According to r2SCAN meta-GGA, tetragonal Sc5CoIn4 [P4/mmm, tetragonal] has a Sc-3d N(E_F) per eV per Sc atom of 0.60, a Co-3d N(E_F) per eV per Co atom of 0.14, an In-5s N(E_F) per eV per In atom of 0.023 and an In-5p N(E_F) per eV per In atom of 0.20. At the r2SCAN meta-GGA level, orthorhombic Hf4Zr4In3 [Immm, orthorhombic] shows a Hf-5d N(E_F) per eV per Hf atom of 0.63, a Zr-4d N(E_F) per eV per Zr atom of 0.80, an In-5s N(E_F) per eV per In atom of 0.022 and an In-5p N(E_F) per eV per In atom of 0.22. At the r2SCAN meta-GGA level, hexagonal TaCo3B2 [P6/mmm, hexagonal] shows a Ta-5d N(E_F) per eV per Ta atom of 0.61, a Co-3d N(E_F) per eV per Co atom of 0.54 and a B-2p N(E_F) per eV per B atom of 0.14. At the r2SCAN meta-GGA level, Sr2MnPt4Sn3 [P-4m2] shows a Sr-4d N(E_F) per eV per Sr atom of 0.41, a Mn-3d N(E_F) per eV per Mn atom of 0.16, a Pt-5d N(E_F) per eV per Pt atom of 0.27, a Sn-5s N(E_F) per eV per Sn atom of 0.036 and a Sn-5p N(E_F) per eV per Sn atom of 0.56. At the r2SCAN meta-GGA level, hexagonal ThIr3B2 [P6/mmm, hexagonal] shows a Th-6d N(E_F) per eV per Th atom of 0.32, a Th-5f N(E_F) per eV per Th atom of 0.15, an Ir-5d N(E_F) per eV per Ir atom of 0.31 and a B-2p N(E_F) per eV per B atom of 0.12. At the r2SCAN meta-GGA level, orthorhombic Y2Fe2Al [Immm, orthorhombic] shows an Y-4d N(E_F) per eV per Y atom of 0.52, a Fe-3d N(E_F) per eV per Fe atom of 0.61 and an Al-3p N(E_F) per eV per Al atom of 0.59. According to r2SCAN meta-GGA, tetragonal La3YPd12 [P4/mmm, tetragonal] has a La-5d N(E_F) per eV per La atom of 0.34, a La-4f N(E_F) per eV per La atom of 0.027, an Y-4d N(E_F) per eV per Y atom of 0.28 and a Pd-4d N(E_F) per eV per Pd atom of 0.058. At the r2SCAN meta-GGA level, orthorhombic MgHfZn6 [Amm2, orthorhombic] shows a Hf-5d N(E_F) per eV per Hf atom of 1.11 and a Zn-3d N(E_F) per eV per Zn atom of 0.009.